With r2SCAN, we obtain for La2Rh3Al9 (space group Cmcm) a real part ε_1 of the complex permittivity for 633 nm light of 13 and an imaginary part of the dielectric function at 633 nm of 25.

With HSE06, we obtain for Pb3Se2At2 (space group C2/m, no. 12) a computed direct band gap of 1.55 eV, a computed E_g^SOC of 0.76 eV and a computed E_g^dir (with SOC) of 0.82 eV.